DFT results

Task: estimate the HSE result for a neutral bismuth vacancy in a sheet of Bi<sub>2</sub>F<sub>8</sub>Ni (33-atom cell) (remark: doubtful: the cell isn't fully relaxed).
Answer: calculated max. energy gap near E<sub>F</sub> 2.039 eV, calculated electronic gap between occupied and empty levels 2.039 eV, M<sub>tot</sub> per cell 5 Bohr magnetons and highest spin moment of any atom 1.775 Bohr magnetons

Task: estimate the r2SCAN+D3(BJ) result for CaV2O6 [C2/c].
Answer: average volume per atom 15.6 Å^3/atom

Q: What does r²SCAN give for an AgMgPdY(110) slab [F-43m, #216] (7.2 Å film)?
A: The calculated band gap E<sub>g</sub> is 0.00 eV.

Task: estimate the GGA-PBEsol result for an InLa<sub>3</sub>Mg<sub>3</sub>Pd<sub>2</sub>(10-10) slab [P-62m, #189] (6.5 Å film).
Answer: surface energy σ 1.05 J/m2

Task: estimate the LDA result for a F<sub>3</sub>InTl(010) slab [C2/m, #12] (4.4 Å film).
Answer: IP 6.70 eV

Q: What does HSE give for an IrRu<sub>2</sub>Si<sub>3</sub>(110) slab [P4/mmm, #123] (6.3 Å film) (remark: doubtful)?
A: The density of electronic states g(E) within roughly 0.2 eV on either side of the Fermi level is 0.234 states/eV per atom.

Task: estimate the optPBE-vdW result for Al<sub>4</sub>CoPt<sub>2</sub> [C2/m, #12].
Answer: density of electronic states g(E) within roughly 0.4 eV on either side of the Fermi level 0.245 states/eV per atom

Q: What does HSE give for a HgS<sub>3</sub>Se<sub>2</sub>Zn<sub>4</sub>(100) slab [Imm2, #44] (5.9 Å film)?
A: The calculated band gap E<sub>g</sub> is 2.57 eV.